Simulation summary

Within PBEsol + harmonic transition-state theory on rescaled r2SCAN geometries and vibrations, oxygen hopping between interstitial positions in Nb4N3 (space group I4/mmm) (O on the N site with that atom kicked out in the ground state, along the fastest diffusion direction, in the (001) plane) (remark: not checked against measurements; the lowest interstitial has a host atom off its site, which may take a high barrier to reach; in the undisturbed crystal it would dissolve less, bind to vacancies more strongly and perhaps move faster; one saddle of the network is mostly a move of host atoms, with an assumed prefactor; a lower path may have been missed; reaching this path from the most stable site may cost more) is found to have a log₁₀ D (D in m²/s) at 100 °C of -53.5, a log₁₀ D (D in m²/s) at 400 °C of -32.5, a log₁₀ D (D in m²/s) at 800 °C of -22.8, an effective activation energy of diffusivity, −k_B d(ln D)/d(1/T), at 400 °C of 3.48 eV and a common logarithm of the diffusion frequency factor D₀ in m²/s at 400 °C of -6.5.